According to ωB97M-V/SMD//B3LYP-D4, Si(CH3)3-OSiH3 in water (reactant, before attack at the bond written as a dash) has a Si–O(leaving group) Wiberg bond index of 0.70, a net atomic charge of the silicon centre from intrinsic atomic orbitals of 1.59 e, an intrinsic atomic orbital (IAO) charge of the departing oxygen of -1.01 e, an ε_HOMO of -10.222 eV and a lowest unoccupied MO energy (orbital may be spatially diffuse) of 1.002 eV.

According to r²SCAN+rVV10//rev-vdW-DF2, the Langmuir–Hinshelwood step MoO2Br2* + SiH3* → MoO2Br* + SiH3Br* on Mo(110) (remark: this method puts whole depositions too far uphill) has a reaction energy E_rxn, non-interacting separate adsorbates of 1.02 eV.

At the optB88-vdW//rev-vdW-DF2 level, bond scission in SiCl3* yielding SiCl2* + Cl* on Si-terminated TiSi(210) (axes chosen so that b < c < a) (remark: the same calculation in rev-vdW-DF2 missed its lab check) shows an Ea from the adsorbed reactant of 0.10 eV.

According to PBEsol on r²SCAN+rVV10 geometries, a shorted metal-ferroelectric-metal structure of Pca2_1 ZrO2(111) with Ru(0001) as top and bottom electrodes (thickness 6 cation layers, hcp-Ru strained to the film's in-plane lattice, single domain, abrupt interfaces, cubic fluorite as the polarization reference) (remark: the same calculation in r2SCAN+rVV10 missed its lab check; includes any change in the interface's bonding) has an n-type SBH difference between polarization states (away from minus toward the electrode) of -0.19 eV.

At the r²SCAN+rVV10 level, the etch step (*Ge)2(*SiH)SiH + H2O2(g) → (*Ge)2SiH(OH) + *SiH(OH) (H2O2 breaking the Si-Si dimer bond; Ge in place of two of the site's Si neighbours) on H-terminated Si(100)-(2×1), one H per dimer atom (1.18 nm² surface cell) shows a ΔZPE of adsorption before reaction of 0.03 eV.

At the ωB97X-D3(BJ) level, an intermediate of the gas-phase ligand exchange Ta((CH3)3CN)(N(CH3)2)3 + AlH3 → TaH((CH3)3CN)(N(CH3)2)2 + AlH2(N(CH3)2) (singlet, with both the old and the new bonds) shows a S − S(separated reactants) at 298 K and 1 bar of -165.5 J/(mol K), a Ta–Al distance for the extra bond between the two reactants of 3.00 angstrom, a Mayer bond order for the additional inter-reactant Ta-Al bond of 0.16 and a sum of Hirshfeld charges on the atoms of the first reactant of 0.18 e.

At the r²SCAN on PBEsol geometries level, random vacancies on the Os sublattice of OsAl (space group Pm-3m, #221) (6.1 defects per 100 lattice sites, i.e. 12% of the Os sublattice) shows an estimated relative weight of Al states in the Fermi-level PDOS of 1 % and an estimated relative weight of Os states in the Fermi-level PDOS of 99 %.

According to ωB97X-D3(BJ), gaseous In(acac)⁻ (doublet, anion of: (acetylacetonato)indium) (remark: the ion is at best metastable) has a Hirshfeld charge of the indium atom of 0.11 e, a Hirshfeld charge on the 2,4-pentanedionato ligand of -1.11 e, a Hirshfeld spin on In of 0.01 and a Hirshfeld spin population on the acetylacetonato ligand of 0.98.

According to r²SCAN-D4//ωB97X-D3(BJ), the gas-phase dissociation AuMe(PF3) → Au(PF3) + CH3 (remark: not checked against measurements) has a BDE at 0 K of 3.16 eV.

At the r²SCAN+rVV10//rev-vdW-DF2 level, BHCl2* → BHCl* + Cl* on Rh(111) (remark: the same calculation in rev-vdW-DF2 missed its lab check; the slab's lower magnetic state isn't used; further bonds break past the saddle) shows an Ea from the adsorbed reactant of 0.10 eV and a transition-state energy referenced to the vapor-phase reactant of -2.08 eV.

At the r²SCAN with half a core hole level, an O atom (neighbours Ga at 1.92 Å (which has 5 O), Zn at 1.96 Å (4 O), Zn at 1.97 Å (5 O), Zn at 2.09 Å (5 O)) in a-InGaZnO (In:Ga:Zn = 1:3:6) (defect-free quenched configuration #2, spectral broadening 1 eV, measured ZnO peak used as the energy calibration standard) (remark: such values missed their lab check; a learned potential made the glass) shows a rising-edge energy at 0.25 Mb in the O K-edge absorption spectrum of 531.95 eV, a center of gravity of the O K-edge absorption from 528 to 548 eV of 539.15 eV, a photon energy of the 1st of 3 absorption maxima at the oxygen K edge of 534.0 eV, an energy position of oxygen K-edge XANES peak 2 of 3 of 536.7 eV and an O K-edge XAS peak energy E_peak (3rd of 3) of 541.8 eV.

According to r²SCAN+rVV10//rev-vdW-DF2, the reaction iPr-dad* → 2 CH3CH(CH3)NCH* on Al/Ni-terminated NiAl(110) (iPr-dad: 1,4-diisopropyl-1,4-diazabutadiene) (remark: not checked against measurements) has a reaction energy E_rxn, non-interacting separate adsorbates of -0.18 eV.

At the DD-PBE0 level, V_O defect in amorphous In-Ga-Zn oxide, In/Ga/Zn = 1/4/1 (EF at the CBM, referenced to ½O2) (remark: a learned potential made the glass; not checked against measurements; some of its traps are shallow in r2SCAN, and may ionise in a larger cell) shows a σ of the defect formation energy E^f over all sampled sites for q = 0 of 0.38 eV.

At the r²SCAN+rVV10 level, substitutional Sb on the W site in freestanding 2H-WSe2 monolayer (remark: not checked against measurements) shows a formation energy when neutral (from solid Sb and bcc W) of 4.64 eV.

At the r²SCAN level, interstitial O in amorphous Ga-Zn oxide (Ga:Zn = 1:5) (mean over sites, Fermi level at the conduction band minimum, against ½O2) (remark: a learned potential made the glass; not checked against measurements, and a related check on crystals missed) shows a defect formation energy E^f[X^q] for q = 0 of 0.64 eV and a defect formation energy E^f[X^q] for q = -2 of -1.21 eV.

At the transition-state theory on optB88-vdW//r²SCAN+rVV10 level, H2 adsorbed on a full inhibitor layer of (dimethylamino)trimethylsilane (bound by SiMe3(NMe2) + H* → SiC3H9* + C2H7N; 3.9 per nm²) on amorphous Ta2O5 with 4.7×10¹⁴ OH/cm² (supercell area 1.27 nm², p_gas = 10 Pa) (remark: r2SCAN+rVV10 missed its lab check on layers' densities and losses; one patch of a glass that a learned potential made; the slab has a lower form) shows a log10 θ_mol,eq (fractional, non-reactive) at 250 °C of -6.9.

According to RPBE//rev-vdW-DF2, Al(CH3)2Cp adsorbed on Al/Ir-terminated IrAl(110) (remark: the same calculation in rev-vdW-DF2 missed its lab check on binding energies) has a ΔG of adsorption at 200 °C and a pressure of 10 Pa, harmonic adsorbate model of 0.47 eV, a ΔG of adsorption at 300 °C and a pressure of 10 Pa, harmonic adsorbate model of 0.81 eV and a ΔG of adsorption at 400 °C and a pressure of 10 Pa, harmonic adsorbate model of 1.15 eV.

At the r²SCAN-D4//ωB97X-D3(BJ) level, the gas-phase dissociation Mo(NtBu)2(NMe2)2 → Mo(NtBu)2(NMe2) + NMe2 (remark: not checked against measurements) shows a BDE at 0 K of 3.06 eV.

According to PBEsol Born charges, the cell's unreacted O-H bonds (2, held in place) around the step O-H* + O-SiMe2(NMe2)* → (O)2SiMe2* + HNMe2 (earlier: SiMe2(NMe2)2 binds at O-H and loses NMe2 as HNMe2) on amorphous SiO2 with 4.1 OH per nm² (1.5 nm² cell) (remark: not checked against measurements; one small patch, and a learned potential made the glass; rough, from few k-points) has a sum of the infrared intensities of their stretching vibrations before the step, for light polarized along the surface normal of 14 km/mol.

According to PBE0-D3(BJ), gaseous WO2HCl has a W-O internuclear separation (center-ligand) of 1.686 angstrom, a W-H internuclear separation (center-ligand) of 1.709 angstrom, a W-Cl internuclear separation (center-ligand) of 2.250 angstrom, a central W atomic charge from intrinsic atomic orbitals of 1.61 e and a QTAIM charge on the central W of 2.58 e.

At the r²SCAN+rVV10 level, the reaction O-H* + HfCp2Me2 → O-Hf(C5H5)2Me* + CH4 (HfCp2Me2 = bis(cyclopentadienyl)dimethylhafnium) at a full inhibitor layer of acetylacetone (enol) (bound by Hacac + OH* → C5H7O2* + H2O; 3.3 per nm²) on amorphous HfO2 with 6.7×10¹⁴ OH/cm² (1.19 nm² supercell) (remark: a surface atom is drawn up, over an unknown barrier; an unconfirmed saddle; one patch of a glass that a learned potential made) shows a transition-state Bader charge of the reacting O atom of -1.30 e, a transition-state Bader charge of the reacting H atom of 0.46 e, a transition-state Bader charge of the reacting Hf atom of 2.26 e and a transition-state Bader charge of the reacting C atom of -0.43 e.

According to rev-vdW-DF2, the atomic Cl adsorbate on the NiSi (111) facet terminated by both Ni and Si (axes b < a < c, 1.3 Cl atoms/nm², most stable site) has a ν_min(Cl) (lowest of 3 modes, fixed host) of 74 cm-1, a second lowest of the three Cl normal-mode frequencies in a rigid host of 84 cm-1 and a vibrational wavenumber of Cl in the frozen host (highest of its three modes) of 329 cm-1.

At the ωB97M-V/SMD//B3LYP-D4 level, the attack by water, facilitated by aqueous H2PO4⁻, that cleaves the Si–N linkage of a Si(NHSiH3)2(NH2)-NH2 cluster representing silicon nitride (1 M etchant, 3 more waters treated explicitly, associative channel) (remark: this method missed its lab check) shows a ΔE(IM3, adduct) relative to separated reactants of -82.3 kJ/mol, an electronic energy of the 4th TS (H is transferred) minus the sum of the electronic energies of the isolated reactants of -81.8 kJ/mol, an electronic energy ΔE of the fourth reaction intermediate (adduct) referenced to infinitely separated reactants of -102.1 kJ/mol, an electronic energy change from the separated reactants to the fifth transition state (silicon–oxygen bond cleavage) of -50.8 kJ/mol, an electronic energy of adduct intermediate I5 measured from the separated-reactant limit of -97.3 kJ/mol and an electronic energy of the sixth transition state relative to the separated reactants (Si-N breaks) of -65.2 kJ/mol.

According to CCSD(T)//ωB97X-D3(BJ), the gas-phase dissociative electron attachment e⁻ + SnMe3Br → SnMe3⁻ + Br (remark: not checked against measurements) has a reaction threshold energy from thermochemistry at 0 K of 2.08 eV.